{"formula": "ZnSe1−xSx (x = 0.509)", "sg": "F-43m, #216", "case": "random solid solution", "xc": "HSE06", "calculated band gap with SOC [eV]": 2.73, "calculated bowing constant of the band gap [eV]": 0.38}
{"formula": "BaBPO5", "sg": "P3121", "case": "(21-30) surface, ending in O (out of BO2) over BaPO2 (out of Ba2BP2O2), O, half a plane of O, BaP, BO (out of BO2), O, 2 O (out of 3 O), O, BO2, BaBPO2 (out of Ba2BP2O2), O, half a plane of O and BaP, from the bulk band edges", "xc": "r2SCAN", "electron affinity χ [eV]": 0.80}